Calculated properties

transition-state theory on HSE06-D3(BJ)//r²SCAN+rVV10 run on amorphous Al₂O₃ film surface with an areal OH density of 7.2/nm², Mo(CO)6 adsorbed on a full inhibitor layer of methanethiol (bound by MeSH + OH* → CH3S* + H2O; 4.5 per nm²), less one molecule per cell,, supercell area of 1.11 nm² (remark: not checked against measurements; one patch of a glass that a learned potential made; the slab has a lower form; with estimated vibrations) finished: Arrhenius activation energy of molecular desorption at 250 °C = 0.73 eV, log10 k_des (k_des in s⁻¹) for desorption of the intact molecule at 150 °C = 7.7, log10 k_des (k_des in s⁻¹) for desorption of the intact molecule at 250 °C = 9.4, log10 k_des (k_des in s⁻¹) for desorption of the intact molecule at 350 °C = 10.5
ωB97M-V/SMD//B3LYP-D4 with 12 explicit outer waters run on the aqueous equilibrium [In(H2O)6]³⁺ + NCS⁻ ⇌ [In(NCS)(H2O)5]²⁺ + H2O, ligand, in any protonation state: thiocyanate (remark: this method missed its lab check; the method's mean absolute error on like measurements is 1.8 log units) finished: log₁₀ K_bind (25 °C) = 3.4, standard free energy of reaction (ΔG°_r, 25 °C) = -19.6 kJ/mol
optB88-vdW//rev-vdW-DF2 run on rhombohedral ScI₃ (R3̄) (remark: not checked against measurements) finished: harmonic ΔG of formation from Sc(s) + I2(g) at 200 °C and 1 bar I2 = -1.362 eV atom⁻¹, harmonic ΔG of formation from Sc(s) + I2(g) at 300 °C and 1 bar I2 = -1.304 eV atom⁻¹, harmonic ΔG of formation from Sc(s) + I2(g) at 400 °C and 1 bar I2 = -1.247 eV atom⁻¹
HISS run on V_O defect in the interface region of a-Al₂O₃ on a-In₃GaZn₂O₈, at a depth of 2.1 Å in amorphous Al₂O₃ from interface 2, 2-fold coordinated by Al (remark: one site in one model; a metastable level in HSE06; the same calculation in HSE06 missed its lab check) finished: +1/0 CTL referenced to the VBM of amorphous In₃GaZn₂O₈ = 3.06 eV
r²SCAN+rVV10 run on single zirconium adatom on suspended monolayer GaS without defects, saddle-point geometry for through-sheet diffusion finished: atom–sheet distance, measured from the sheet's mid-plane = 0.65 Å, Bader effective charge of Zr, positive for electron loss = 1.57 e, Zr magnetic moment (Hirshfeld) = 0.00 μB, spin moment of the whole cell (N↑ − N↓) = 0 μB, closest Zr–Ga distance = 2.51 Å, closest Zr–S distance = 2.58 Å
rev-vdW-DF2 run on SiI4 adsorbed on bare Cu(111), coverage 1.14 per nm², reacted: split into SiI (on Cu) and 3 × I (on Cu), 3 I-Si bonds opened (remark: the same calculation in r2SCAN+rVV10 missed its lab check) finished: E_ads for reactive adsorption from the gas phase (negative if exothermic) = -3.76 eV
one-shot HSE06 on r²SCAN+rVV10 orbitals and geometries run on polar o-phase (Pca21) Hf₀.₅Zr₀.₅O₂ (101) film with 8 layers of metal ions and vacuum on both sides, polar axis c, Hf and Zr in alternate planes, at -3% biaxial strain, with 1 × (OH⁻ added on the positive face and H⁺ added on the negative face) per 35 Å² cell (remark: this method missed its lab check; sensitive to the arrangement of H; the k-mesh can miss a band edge) finished: ionisation potential from the bulk valence band maximum at the positively polarised face = 7.14 eV, ionisation energy I from bulk Ev at the surface with negative bound charge = 7.13 eV
r²SCAN with semicore states run on amorphous multicomponent oxide with In, Ga and Zn cations in a mole ratio of 1:1:2, O atom (bonded to 1 Ga and 3 Zn at 1.89 to 2.19 Å), undefected host, quenched structure no. 2 (remark: such values missed their lab check; a learned potential made the glass) finished: ¹⁷O quadrupolar coupling constant C_Q = 2.49 MHz
LAK on r²SCAN geometries run on amorphous In-Ga oxide (In:Ga = 1:1), Ga atom (bonded to 5 O at 1.89 to 2.09 Å), defect-free, quenched sample 3 (remark: such values missed their lab check; a learned potential made the glass) finished: quadrupole interaction constant C_Q of the ⁷¹Ga nucleus = -13.2 MHz
r²SCAN ΔSCF run on gallium zinc oxide (amorphous, 5 Ga per 1 Zn), Ga atom (neighbours O at 1.85, 1.88 and 1.93 Å; H at 1.64 Å; nearest metal Ga at 3.06 Å; 1.64 Å from the defect) at an O vacancy holding one H (charge +1; as H on metal; the missing O was bonded to 2 Ga and 1 Zn; nearest metals Ga at 1.9 Å, Ga at 2.0 Å, Ga at 3.2 Å, Ga at 3.3 Å and Zn at 3.5 Å) (remark: not checked against measurements; a learned potential made the glass; without the cell's charged background, about 0.2 eV higher per unit of positive charge) finished: core-electron binding energy shift ΔCEBE of Ga 2p from the Ga mean in the defect-free film = 0.05 eV
transition-state theory on rev-vdW-DF2//r²SCAN+rVV10 run on methylated a-SiO₂ (SiOCH model) with 2.8 Si-CH₃ and 1.4 OH per nm², reaction Hhfac → hfac* + H* (by O-H scission, opening one of the surface's Si-O bonds; Hhfac = hexafluoroacetylacetone (enol)), 10 Pa gas pressure, 1.45 nm² cell (remark: this method missed its lab check on sticking probabilities; one patch of a glass that a learned potential made; the slab may have a lower form; with estimated vibrations) finished: log10 of the surface reaction rate constant relative to the adsorbed state, k in s⁻¹, T = 250 °C = -4.2
ωB97M-V/C-PCM//B3LYP-D4 run on reaction of the SiGe model cluster Ge(SiH₃)(OH)₂-SiH₃ with OH⁻ and N(CH₃)₄⁺ in water that breaks the Ge–Si bond, associative mechanism, 3 additional explicit waters, preformed etchant complex at 1 mol/L (remark: this method missed its lab check; ωB97M-V's barriers for Ge and SiGe are far above those from measured etch rates) finished: Gibbs free energy barrier at 25 °C (largest rise from the reactants or any preceding minimum) = 62.0 kJ/mol, log₁₀(k_TST/s⁻¹) per bond (25 °C, [preassociated etchant] = 1 M) = 1.9
PBE0-D3(BJ) run on gaseous Al(CH3CH(CH2)CH3)3 finished: electric dipole moment = 0.19 D, energy of the highest occupied molecular orbital (HOMO) = -6.90 eV, calculated HOMO-LUMO gap = 6.52 eV, zero-point energy (ZPE) = 953.1 kJ/mol, standard molar entropy at 298 K = 572 J/(mol K)
RPBE-D3//r²SCAN+rVV10 run on Hf(NMe2)4 adsorbed on chlorinated rutile TiO2(110), with 2.6 terminal Cl and 2.6 bridging Cl per nm², 0.87 intact molecules per nm² (remark: not checked against measurements; partly dissociated, with a bond stretched by over 18%; the gap nearly closes, so it's sensitive to the cell and method; depends on the slab's thickness; at best metastable, as a reacted form is lower in r2SCAN+rVV10) finished: adsorption energy (negative if bound) = -1.08 eV
r2SCAN run on Pd5ZnP (P4/mmm) (remark: not checked against measurements) finished: e-ph coupling constant = 0.225, a-axis transport EPC constant = 0.232, transport electron-phonon coupling constant λtr along c = 0.244, logarithmic average phonon frequency ω_log = 13.1 meV
harmonic transition-state theory on optB88-vdW//rev-vdW-DF2 run on fragmentation of adsorbed Nb(CO)₂ into Nb(CO) and CO adspecies on Si-terminated NbSi₂(101̄2) (remark: the same calculation in rev-vdW-DF2 missed its lab check on barriers; the surface itself rearranges; the barrier may be too low, as DFT didn't follow the whole path) finished: log10 of the reverse rate coefficient in s⁻¹ per surface site at 300 °C, for unit coverages of the reacting species = 7.0